Simulation summary

OH-terminated α-cristobalite SiO2(101) with 4.9 single Si-OH groups per nm², band of the umbrella of CH3 bonded to Si (3 modes per cell) at the reacting site before the step O-SiMe3* + SiH2(NEt2)2 → O-SiH2(NEt2)* + SiMe3(NEt2) (earlier: SiMe3(NMe2) binds at O-H and loses NMe2 as HNMe2), computational cell 1.6 nm² in area / rev-vdW-DF2 (remark: such values missed their lab check in r2SCAN+rVV10) / intensity-weighted mean harmonic frequency: 1243 cm⁻¹